compound & symmetry & system & theory & cleavage energy E$_{cl}$ [J m⁻²] \\
\hline
rhombohedral MnBi$_{2}$S$_{2}$Te$_{2}$ & R3m, no. 160 & 2D sheet, 1-layer-thick film & DFT (LDA) & 0.36 \\
rhombohedral CrCl$_{3}$ & R$\bar{3}$, no. 148 & 2D sheet, 1-layer-thick film & rev-vdW-DF2 & 0.22 \\
monoclinic BiSbSeTe$_{2}$ & C2/m, no. 12 & 2D sheet, N = 2 layers & PBE+D3(BJ) & 0.44 \\
orthorhombic C & Fmmm, no. 69 & 2D sheet, 1-layer-thick film & rVV10 & 0.42 \\